Task: estimate the r²SCAN on r²SCAN+rVV10 geometries result for a C atom (in C5H2F6O2; bonded to 2 C and O) of reacted hexafluoroacetylacetone (enol) (inserted into a surface Si-Si bond) on Si(100)-(2×1), with one NH2 and one H on each dimer, and every NH2 on the same side of the row (coverage 0.85 per nm²) (remark: other products may be lower; less sure, as electrons probably drifted into a level that the hole pulls down).
Answer: Bader charge of C with the core hole (hole charge included) -0.54 e and gain in QTAIM electron population of the adsorbate due to the core hole (exaggerates the charge transfer) 0.25

Q: What does LAK with a full core hole on r²SCAN geometries give for an O atom (neighbours Ga at 1.91 Å (which has 4 O), Ga at 2.07 Å (5 O), In at 2.23 Å (5 O), In at 2.24 Å (7 O)) in amorphous In-Ga oxide (In:Ga = 3:1) (defect-free, quenched sample 5, 1 eV broadening, energy scale calibrated to ZnO's measured peak) (remark: such values missed their lab check; a learned potential made the glass)?
A: The E<sub>onset</sub> (O K-edge, σ = 0.25 Mb) is 532.26 eV, the O K-edge XAS intensity-weighted average energy (IWAE, 528–548 eV) is 538.51 eV, the oxygen K-edge absorption peak energy (1st of 3 peaks) is 533.9 eV, the O K-edge photoabsorption peak location (no. 2 of 3) is 536.8 eV and the energy position of peak 3 of 3 in the O K-edge absorption spectrum is 540.6 eV.

Q: What does HSE06 give for an As vacancy near the heterointerface of In<sub>0.5</sub>Ga<sub>0.5</sub>As grown pseudomorphically on InP(001) (6.6 Å into In<sub>0.5</sub>Ga<sub>0.5</sub>As from interface no. 1, site having 2 Ga and 2 In atoms as bonding partners) (remark: one site in one model)?
A: The net spin moment of the cell at charge -2 is 1 μ_B, the shortest Ga-In distance across the vacancy in charge state -2 is 2.75 Å and the largest local magnetic moment by Hirshfeld analysis, on Ga, charge state -2 is 0.18 μ_B.

Task: estimate the PBE0-D3(BJ)//ωB97X-D3(BJ) result for the gas-phase ion-pair formation e⁻ + TeCl(SMe) → TeCl⁻ + SMe⁺ (rearranged) + e⁻ (remark: not checked against measurements).
Answer: thermochemical reaction threshold ΔE(0 K) 7.99 eV

Task: estimate the rev-vdW-DF2 result for the S_Si defect in the topmost plane of the Si-terminated (021) surface of ZrSi<sub>2</sub> (axes labelled so that c < a < b).
Answer: Δz of S from the topmost clean-surface atoms (positive outward) -0.14 Å, displacement Δr of S from its nominal lattice site 0.14 Å, r(S–nearest Si) 2.34 Å, r(S–nearest Zr) 2.75 Å, Bader charge on S -1.17 e and max. host atom displacement 0.18 Å

Task: estimate the optB88-vdW//rev-vdW-DF2 result for the reaction SiH2I2* → SiHI2* + H* on Si-terminated tetragonal WSi2(112) precovered with 5.6 I per nm² (1.24 nm² cell) (remark: the same calculation in rev-vdW-DF2 missed its lab check on clean surfaces' barriers; the surface itself rearranges; the layer rearranges into a higher form than its reference, and a lower one may exist; the layer has a lower arrangement that the search missed; the barrier may be too high, as the path starts above the reactants' lowest state; may include a further rebuilding of the surface; a lower path, on which other bonds change too, may exist).
Answer: activation energy of the reverse reaction from the separately adsorbed products 2.00 eV

Task: estimate the ωB97X-D3(BJ) result for the gas-phase proton-transfer reaction Zr(NH<sub>2</sub>)<sub>2</sub>Cl<sub>2</sub> + NH<sub>3</sub> → Zr(NH<sub>2</sub>)<sub>3</sub>Cl + HCl.
Answer: d(Zr-Cl) for the reacting bond of reactant 1 2.36 Å, Mayer bond order of the first reactant's reacting zirconium–chlorine bond 1.01, Hirshfeld charge of Zr in the first reactant 0.71 e, H–N interatomic distance for the bond undergoing reaction in the second reactant 1.01 Å and Mayer bond order of the second reactant's reacting hydrogen–nitrogen bond 1.00

Task: estimate the HSE06 ΔSCF on r²SCAN+rVV10 geometries result for a C atom (in C4H9O; bonded to O and 3 C) of the adsorbed product of the step OH* + tBuOH → OtBu* + H2O on hydroxylated wurtzite ZnO(0001), with 5.6 bridging OH per nm² (coverage 0.92 per nm²) (remark: the slab has an unscreened polarization field; the slab's own field lowers the top's lines by roughly 0.2 eV against the substrate's; the product may have lower forms).
Answer: C 1s binding energy (referenced to the vacuum level of the adsorbate-free surface, calibrated to one measured line) 290.08 eV